Simulation summary

r²SCAN predicts that K2ZrGe2O6 (C2/m, No. 12) has an effective mass of electrons of 0.65 mₑ.
r²SCAN predicts that Na7O2At3 (I4/mmm) has an effective mass of electrons of 0.24 mₑ.